{"compound": "Li₃Lu₃SeS₅", "space_group": "Cm, No. 8", "method": "optB86b-vdW", "remark": "doubtful: it includes the strain energy of another functional's geometry", "energy relative to the composition-weighted average of LiLuS₂ and LiLuSe₂ in their R3̄m forms [meV per atom]": 3.750}